First-principles data

- Bi4O7 (P-1): DFT-r2SCAN density 9.15 g/cm³, energy above competing phases -13 meV/atom, cohesive energy 3.83 eV/atom
- AgGa3As2Se2 (C2): DFT-r2SCAN density 5.43 g/cm³, energy above competing phases 66 meV/atom, cohesive energy 3.20 eV/atom
- Ca5Cd2 (Ibam): DFT-r2SCAN density 3.00 g/cm³, energy above competing phases 22 meV/atom, cohesive energy 1.99 eV/atom, states at Fermi level 1.03 per eV per atom
- NNbZr (P4/nmm): DFT-r2SCAN density 7.59 g/cm³, energy above competing phases 41 meV/atom, states at Fermi level 0.46 per eV per atom
- ilmenite-type MnO3Ti: r²SCAN+U density 4.59 g/cm³, energy above competing phases -32 meV/atom; vs measured: density = 4.54 g/cm³ (pyrophanite, specific gravity of mineral)
- Hg2MgSSe2 (Cmc2_1): r²SCAN+rVV10 density 6.38 g/cm³, energy above competing phases 85 meV/atom, cohesive energy 2.61 eV/atom
- Hg3In3Sc2 (Pmmm): DFT-r2SCAN density 9.83 g/cm³, energy above competing phases 4 meV/atom, cohesive energy 2.43 eV/atom, states at Fermi level 0.52 per eV per atom
- CaN2Zr (R-3m): DFT-r2SCAN density 4.98 g/cm³, energy above competing phases -158 meV/atom, cohesive energy 6.10 eV/atom